Simulation summary

Q: What does HSEsol give for a sheet of PbGeAs2 (Cm) (2 layers)?
A: The calculated VBM–CBM gap is 0.50 eV.

Task: estimate the PW91 result for a (111)-cut slab of Au (ca. 12 Å thick).
Answer: calculated VBM–CBM gap 0.00 eV

Q: What does HSEsol give for a sheet of SnSb2Te4 (R-3m) (2 layers)?
A: The calculated VBM–CBM gap is 0.56 eV.

Q: What does DFT-LDA give for ScGaY2N4 (No. 6)?
A: The calculated VBM–CBM gap is 1.57 eV.

Task: estimate the HSE06@PBE result for Cs2ZrI6 (111) (No. 225) (20.0-Å-thick slab).
Answer: calculated VBM–CBM gap 3.01 eV

Q: What does RPBE give for Nb4AlTe8 (001) (No. 216) (16.9-Å-thick slab)?
A: The calculated VBM–CBM gap is 0.00 eV.

Experiment gives SnSe2 (P-3m1) a band gap of 1.03 eV (n-type).
Task: estimate the PBE+D3 result for a nanosheet of 1T-SnSe2 (No. 164) (1-layer).
Answer: calculated VBM–CBM gap 0.77 eV

Q: What does hybrid DFT (HSE06) give for a nanosheet of ordered In0.5Ga0.5Se?
A: The calculated VBM–CBM gap is 2.56 eV.